Task: estimate the ωB97M-V//ωB97X-D3(BJ) result for Cl⁻ formation from gas-phase Mo(O)HCl⁻ by neutral loss of Mo(O)H (remark: not checked against measurements).
Answer: dissociation energy at 0 K 2.89 eV